Simulation summary

GaMe3 adsorbed on bare Ni(111) (coverage 1.20 per nm², reacted: split into GaCH3 (on Ni) and 2 × CH3 (on Ni), 2 Ga-C bonds opened) was studied in vdW-DF2, where its shortest Ga(adsorbate)-Ni(surface) bond length equals 2.42 Å.